We ran PBE on Na3NbSe4 (space group R3c) and found that its D_calc is 3.71 g/cc, its energy relative to the most stable decomposition products is -36 meV/atom and its cohesive energy (E_coh) is 3.56 eV/atom.
When AlCu2GaSe4 (space group I-4) is calculated with r2SCAN+rVV10, the D_calc is 5.22 g/cc, the energy relative to the most stable decomposition products is 1 meV/atom and the cohesive energy (E_coh) is 3.88 eV/atom.
When CsK2 (space group P63/mmc) is calculated with PBE, the D_calc is 1.32 g/cc, the energy relative to the most stable decomposition products is -2 meV/atom, the cohesive energy (E_coh) is 0.82 eV/atom and the density of states at the Fermi level is 0.89 per eV per atom.
When Ag3As2K3 (space group R-3m) is calculated with r2SCAN+rVV10, the D_calc is 4.56 g/cc, the energy relative to the most stable decomposition products is -31 meV/atom and the cohesive energy (E_coh) is 2.72 eV/atom.
We ran r2SCAN+rVV10 on NaO6OsW (space group P21/m) and found that its D_calc is 7.65 g/cc, its energy relative to the most stable decomposition products is 17 meV/atom, its cohesive energy (E_coh) is 5.77 eV/atom and its density of states at the Fermi level is 0.13 per eV per atom.
We ran r2SCAN on In3Pd5 (space group Pbam) and found that its D_calc is 10.88 g/cc, its energy relative to the most stable decomposition products is -1 meV/atom, its cohesive energy (E_coh) is 4.04 eV/atom and its density of states at the Fermi level is 0.41 per eV per atom.
We ran r2SCAN+rVV10 on Cs2S2 (space group Pa-3) and found that its D_calc is 3.18 g/cc, its energy relative to the most stable decomposition products is 83 meV/atom and its cohesive energy (E_coh) is 3.00 eV/atom. Measurements on Cs2S2 (Immm) find a density of 3.83 g/cm³.
When I2PdRhS2 (space group C2/m) is calculated with r2SCAN+rVV10, the D_calc is 5.93 g/cc, the energy relative to the most stable decomposition products is 48 meV/atom and the cohesive energy (E_coh) is 3.60 eV/atom.
We ran r2SCAN on Sb2V (space group I4/mcm) and found that its D_calc is 7.62 g/cc, its cohesive energy (E_coh) is 3.34 eV/atom and its density of states at the Fermi level is 0.456 per eV per atom.
We ran r2SCAN on ScNbGe (space group P-62m) and found that its D_calc is 6.18 g/cc, its energy relative to the most stable decomposition products is 160 meV/atom, its cohesive energy (E_coh) is 5.34 eV/atom and its density of states at the Fermi level is 0.74 per eV per atom.
When rocksalt FRb (space group Fm-3m) is calculated with r2SCAN, the D_calc is 3.88 g/cc, the energy relative to the most stable decomposition products is -527 meV/atom and the cohesive energy (E_coh) is 3.68 eV/atom. Experimentally, it has a density of 3.843 g/cm³ (rock salt, polycrystal) and a cohesive energy of 3.68 eV per atom.
When CrNiO3 (space group R3c) is calculated with r2SCAN+U+rVV10, the D_calc is 5.62 g/cc, the energy relative to the most stable decomposition products is 51 meV/atom and the density of states at the Fermi level is 0.19 per eV per atom.
When Mg2Ir5B2As (space group P4/mbm) is calculated with r2SCAN, the D_calc is 14.05 g/cc, the cohesive energy (E_coh) is 5.89 eV/atom and the density of states at the Fermi level is 0.27 per eV per atom.
We ran r2SCAN on BAsO3 (space group R3) and found that its D_calc is 1.39 g/cc, its energy relative to the most stable decomposition products is 44 meV/atom and its cohesive energy (E_coh) is 5.38 eV/atom.
When CsZnP (space group P4/nmm) is calculated with r2SCAN+rVV10, the D_calc is 4.92 g/cc, the energy relative to the most stable decomposition products is 27 meV/atom and the cohesive energy (E_coh) is 2.52 eV/atom.
We ran r2SCAN on F6MgSi (space group P21/c) and found that its D_calc is 3.03 g/cc, its energy relative to the most stable decomposition products is -59 meV/atom and its cohesive energy (E_coh) is 5.07 eV/atom.
We ran r2SCAN on Li3NbS4 (space group I-42m) and found that its D_calc is 2.31 g/cc, its energy relative to the most stable decomposition products is 18 meV/atom and its cohesive energy (E_coh) is 4.21 eV/atom. In experiments on Li3NbS4 (rock salt), the density is 2.92 g/cm³ (powder, mechanochemically prepared, may contain amorphous phase, gas pycnometry).
We ran r2SCAN+U+rVV10 on Br6MnTl4 (space group Im-3m) and found that its D_calc is 5.63 g/cc and its energy relative to the most stable decomposition products is 84 meV/atom.
We ran r2SCAN on MoRe2S4 (space group P-1) and found that its D_calc is 7.30 g/cc and its cohesive energy (E_coh) is 5.40 eV/atom.
When CuPa2 (space group R-3m) is calculated with optB86b-vdW, the D_calc is 13.59 g/cc and the density of states at the Fermi level is 1.756 per eV per atom.
We ran r2SCAN on BIr3Pa (space group Pm-3m) and found that its D_calc is 17.69 g/cc, its energy relative to the most stable decomposition products is 252 meV/atom, its cohesive energy (E_coh) is 7.29 eV/atom and its density of states at the Fermi level is 1.21 per eV per atom.
We ran r2SCAN on Mg2O4Si (space group Cmc21) and found that its D_calc is 3.85 g/cc, its energy relative to the most stable decomposition products is 208 meV/atom and its cohesive energy (E_coh) is 5.65 eV/atom. Measurements on Mg2O4Si (forsterite, Pnma) find a density of 3.214 g/cm³ (298 K).
When O4PbW (space group I41/amd) is calculated with r2SCAN+rVV10, the D_calc is 7.38 g/cc, the energy relative to the most stable decomposition products is 73 meV/atom and the cohesive energy (E_coh) is 5.85 eV/atom. Experimentally, O4PbW (I41/a) has a density of 8.46 g/cm³ (given as specific gravity).
When HfMg2O4 (space group Imma) is calculated with r2SCAN, the D_calc is 5.90 g/cc and the cohesive energy (E_coh) is 6.28 eV/atom.